Computed values

## hydroxylated α-Al₂O₃(0001) with 15.3 bridging OH/nm², after adsorption of 5.8 HF/nm², 1.37 nm² supercell
r2SCAN+rVV10 results
remark: a rebuilt layer, which a real surface needn't reach; from a provisional projection
ICOHP(F-Al), mean for added F bonded to 2 Al: -4.95 eV
mean F-Al bond order (ICOBI) for added F bonded to 2 Al: 0.34